Calculated properties

Crystal & Space group & Functional & Computed least direct gap [eV] \\
\hline
GaCr$_2$V$_2$S$_8$ & Imm2 & HSE06 hybrid DFT & 1.29 \\